- AuITe$_{2}$ in Pmma, #51, r2SCAN-optimized geometry with lattice parameters b < c < a: hybrid DFT (HSE06) (remark: without dispersion, so weakly bound layers or chains may lie too far apart; its Fermi surface is small, so slight doping could change this greatly) product of bulk resistivity and electron mean free path for current along a, with constant mean free path 786 ×10⁻¹⁶ Ω m², ρ₀λ product along b (constant mean free path approximation) 256 ×10⁻¹⁶ Ω m², (ρ₀λ)_c, constant mean free path 536 ×10⁻¹⁶ Ω m², ρλ product (constant mean free path, from the direction-averaged conductivity) 426 ×10⁻¹⁶ Ω m²
- Ir2/Cu(111), lowest-energy flat-lying configuration: r2SCAN+rVV10 shortest Ir-Ir bond length in the cluster 2.36 Å, minimum distance to surface Cu atoms 2.41 Å, cluster charge by Bader (QTAIM) partitioning -0.58 e, cluster net spin magnetic moment from Hirshfeld analysis 2.6 μB, binding energy of the cluster to the surface, relative to the free cluster in the same frozen geometry (positive if bound) 6.31 eV
- single Mo impurity atom in a borosilicate glass of composition four B to 15 Si, q = +1, cell-to-cell mean: DFT (r2SCAN) (remark: the glass is a bond-switching model) q$_{Bader}$(Mo) at the migration saddle 0.92 e, total spin moment at the transition state (TS) of the hop 5 μB, distance from Mo to its nearest atom at the transition state of migration 2.33 Å, host strain energy at the saddle point of the hop 0.40 eV
- C impurity on an interstitial site at the 35.4° Σ27 (1 -4 1)/(-11 -4 5) asymmetric boundary in bcc W, site 41 of 77, sorted from most to least stable with an ML potential, 0.78 solute atoms nm⁻²: LAK + Landauer transport (remark: the same calculation in r2SCAN missed its lab check on pure metals' clean boundaries) solute-induced increase in specific grain boundary resistance 0.134 fΩ m², specific resistance 1.79 fΩ m², average electron reflection coefficient, incident from the (1 -4 1) grain 58.1 %, average electron reflection coefficient, incident from the (-11 -4 5) grain 56.5 %, area-normalised Landauer conductance, G/A 0.3200 ×10¹⁵ S/m²
- monoclinic hafnium dioxide, point defect Sn$_{\mathrm{Hf}}$, ground-state structure at each charge state q: DD-r2SCAN (remark: not checked against measurements) trace of the relaxation volume tensor for q = +1, E$_{F}$ at the VBM 0.4 Å^3, relaxation volume in charge state +1 with the Fermi level at the conduction band minimum 1.6 Å^3
- MoONCl* → MoOCl* + N* on the Mo/N-terminated β-Mo$_{2}$N(001) surface: r2SCAN+rVV10//rev-vdW-DF2 (remark: this method puts whole depositions too far uphill) energy change of the surface reaction, each species adsorbed on its own -0.23 eV
- amorphous Si$_{36}$N$_{22}$C$_{28}$H$_{54}$ (SiCN:H, [H] = 39 at.%), reaction Si-H + H2O → Si-OH + H2 of one molecule with one Si-H bond, local environment of one typical 1.5 Å bond: 1 H, 1 N and 2 C around the attacked Si, 1 Si on the leaving H: r2SCAN+rVV10 (remark: barely checked against measurements; the glass is a bond-switching model; probably about 0.2 eV too low, to judge by coupled cluster on molecules) ΔE‡ (relative to the separated gas molecule and glass) 1.46 eV, E$_{a}$ (from the molecule's lowest state next to the bond) 1.93 eV
- diamond-cubic Ge in Fd-3m, N on Ge's site next to a vacancy of Ge, at the measured lattice, charge -3: DFT (r2SCAN) (remark: such values missed their lab check; one k-point can split like atoms by about 0.3 eV) initial-state contribution to the Ge 2p XPS binding-energy shift from the pristine crystal, averaged over 3 atoms 4.8 Å from the defect centre -0.47 eV, Ge 2p binding energy shift relative to defect-free bulk in the initial-state approximation (single atom 5.2 Å from the defect centre) -0.74 eV